tetragonal O3SnTi, Al_{Sn}, site fraction 1/8
functional: r2SCAN
cell parameter a: 3.824 Å
c-axis lattice parameter: 4.495 Å
doped-site bond distance d_avg, averaged over the 4 nearest neighbours: 1.806 Å
relative change in mean atomic volume: -0.870 %

WFe5Al4 (P4/mmm)
functional: PBEsol
cell parameter a: 2.876 Å
c-axis lattice parameter: 14.27 Å
theoretical density: 8.037 g/cm3
average nearest-neighbor distance: 2.470 Å
minimum nearest-neighbour distance: 2.448 Å

Na2YbCdSb2 (Pmc21)
functional: PBEsol
cell parameter a: 4.611 Å

MgS3Zn2 (P63mc), Cl_{S} (next to 3 Mg and 1 Zn), 16.7% Cl doping
functional: r2SCAN
cell parameter a: 3.832 Å
c-axis lattice parameter: 20.07 Å
doped-site bond distance d_avg, averaged over the 4 nearest neighbours: 2.723 Å
relative change in mean atomic volume: 3.315 %

AuGaTiZn (Pmmm)
functional: r2SCAN
cell parameter a: 3.893 Å
lattice parameter b: 3.909 Å
c-axis lattice parameter: 4.108 Å

MgS8Ti4 (R-3m)
functional: r2SCAN
cell parameter a: 6.843 Å
c-axis lattice parameter: 18.49 Å

BeO6V2 (C2), N_{O} (site 3 of 3), 2.78% N doping
functional: r2SCAN
cell parameter a: 9.182 Å
lattice parameter b: 3.670 Å
c-axis lattice parameter: 6.299 Å
doped-site bond distance d_avg, averaged over the 3 nearest neighbours: 1.973 Å
relative change in mean atomic volume: 0.574 %

Fe4Pd4Rh (I4/mmm)
functional: r2SCAN
cell parameter a: 7.863 Å
c-axis lattice parameter: 4.029 Å

CrCu2S4 (P-42m)
functional: r2SCAN+rVV10
cell parameter a: 5.207 Å
c-axis lattice parameter: 5.123 Å
theoretical density: 3.674 g/cm3
average nearest-neighbor distance: 2.160 Å
average spacing between adjacent layers: 5.123 Å

Ga7P3As2Sb2 (Cm)
functional: PBEsol
cell parameter a: 6.981 Å
lattice parameter b: 4.026 Å
c-axis lattice parameter: 23.17 Å

beta-silicon nitride
functional: r2SCAN
cell parameter a: 7.605 Å
c-axis lattice parameter: 2.906 Å
observed: a = 7.586, c = 2.902 Å (β)

TiAl3-type Ga3Hf
functional: r2SCAN
cell parameter a: 3.857 Å
c-axis lattice parameter: 9.028 Å
observed: a = 3.881, c = 9.033 Å (D022)